DFT results

Formula, Symmetry, System, Functional, Remark, Result
Cr4CoGaS8, "F-43m, No. 216", "P_S (next to 1 Co and 3 Cr), on 1 of 32 sublattice sites", HSE12s, "doubtful: the cells may be in different spin or electronic states, so their differences needn't come from the stated change", net spin magnetization integrated over the cell 59 μB
Ga3AlN2P2, "Cm, No. 8", -, DFT-PBEsol, -, average volume per atom 15 Å³/atom